Calculated properties

1. 2H-MoTe2 (P63/mmc) substitutionally doped with fluorine to 2.6×10²⁰ cm⁻³ (1% of the tellurium sites), layered bulk, q = 0 dopants in a periodic supercell, cell fixed at the host r2SCAN+rVV10 lattice, dopant site m, spin-orbit coupling not included: LAK on r2SCAN+rVV10 geometries (remark: not checked against measurements; another form is close in energy, and other methods may prefer it) magnetic moment per dopant 1 μB, magnetic moment on F 0.04 μB, magnetic moment on F's neighbors 1.12 μB
2. bulk ZnTe (F-43m) in which In substitutes for 6.25% of the Zn (N_In = 1.1×10²¹ cm⁻³), periodically repeated neutral impurity, at the pure host's r2SCAN+rVV10 lattice constants, SOC not included: TASK on r2SCAN geometries (remark: not checked against measurements) magnetic moment per dopant 1 μB, magnetic moment on In 0.18 μB, magnetic moment on In's neighbors 0.42 μB
3. Si-doped AlN (P63mc, 2.78% of Al sites substituted, 1.3×10²¹ cm⁻³), neutral dopant superlattice, lattice fixed at the undoped r2SCAN value, Cs site, without SOC: LAK on r2SCAN geometries (remark: not checked against measurements; another form is close in energy, and other methods may prefer it) magnetic moment per dopant 1 μB, magnetic moment on Si 0.11 μB, magnetic moment on Si's neighbors 0.13 μB
4. 2H-WS2 (P63/mmc) substitutionally doped with manganese to 7.7×10²⁰ cm⁻³ (4.17% of the tungsten sites), 3D bulk layered phase, charge-neutral ordered dopants, undoped r2SCAN+rVV10 cell, mm2 dopant site, no spin-orbit: r2SCAN on r2SCAN+rVV10 geometries (remark: not checked against measurements; another form is close in energy, and other methods may prefer it) magnetic moment per dopant 1 μB, magnetic moment on Mn 1.83 μB, magnetic moment on Mn's neighbors -0.25 μB